Formula; Theory; Remark; n-SBH [eV]; p-SBH [eV]
tetragonal MgF2 (100) contacted by cubic NbO (100); r²SCAN+rVV10 with HSE06 band edges; this method failed a lab check: a barrier's change between two metals on one substrate; 1.74; 7.89